| Formula | Symmetry | Functional | Specific heat capacity at constant volume c_V (T = 298 K) [J/g·K] |
|---|---|---|---|
| Rb3Sc3HfSe8 | R-3m | r²SCAN+rVV10 | 0.298 |